Computed values

According to r2SCAN+rVV10, FeAs4 (C2/m) has a calculated largest energy gap near the Fermi level of 0.216 eV and a calculated gap between the highest occupied and lowest unoccupied levels of 0.216 eV.